Calculated properties

We ran r²SCAN+U on Sr12Zn2Co6O25 [C2/m] and found that its volume is 13.3 Å³ per atom.